Simulation summary

## Ga$_9$Cu$_2$Ca$_3$ in Immm
r2SCAN results
cell volume per atom: 18.1 Å³ per atom

## (01-12) Ca$_2$Na$_2$SiTe surface in R-3m, slab: large
the study of adsorption in HSE06 (starting from r2SCAN+rVV10's structures) results
remark: at this coverage
energy of hydrogen adsorption with the Heyd–Scuseria–Ernzerhof (HSE06) functional: 0.42 eV